triclinic In2SbAsS6Se2 (P1)
functional: HSE06
ΔE_mix vs. P1 InAsS3Se and P1 InSbS3Se: 1.840 meV atom⁻¹